{"formula": "Nb segregant at the Σ3 (111)[1-10] STGB in bcc Mo", "case": "solute at the most compressed Mo site of the GB, 1 atom per 0.69 nm²", "xc": "r²SCAN", "remark": "this method missed its lab check", "segregation energy from substitutional solution in bulk molybdenum (negative when the solute is bound) [eV]": 0.50}